Formula & Space group & Case & Functional & Remark & Result \\
\hline
CaAsP & C2 & at 300 K & r²SCAN & - & frequency at 50% cumulative lattice thermal conductivity for 100 nm grains 71 1/cm; frequency at 90% cumulative lattice thermal conductivity for 100 nm grains 150 1/cm \\
BaSc2S4 & Cmcm, No. 63 & absolute temperature 600 K & r²SCAN & - & cubic anharmonic force as a percentage of the harmonic force at classical thermal displacements 25; percentage contribution of four-phonon processes to the scattering of heat-carrying phonons 13; Wigner coherence term as a percentage of total κ_L 20 \\
BaAg2SiTe2Se2 & C2, No. 5 & mobile holes (h⁺) & r²SCAN+SOC & The undoped crystal's own electrons and holes change the coefficient by 10 μV/K or more up to 10¹⁸ per cm³ at 600 K and up to 10¹⁹ at 900 K, and the second set's often at heavier doping and lower temperature too. Those values hang on the gap, and on giving electrons and holes the same relaxation time. r2SCAN usually makes a gap too narrow. HSE06 gives these bands a gap of 0.93 eV & thermopower S with 1e+18 carriers/cm³ at 900 K 185 uV/K; thermopower S with 1e+19 carriers/cm³ at 900 K 308 uV/K; thermopower S with 1e+20 carriers/cm³ at 900 K 144 uV/K \\
AgCuZnSiTe4 & I-4 & - & HSE06+SOC & - & relaxation-time-normalized electrical conductivity of the undoped crystal at 600 K 0.0016 ×10¹⁸ per Ω m s; relaxation-time-normalized electrical conductivity of the undoped crystal at 900 K 0.042 ×10¹⁸ per Ω m s \\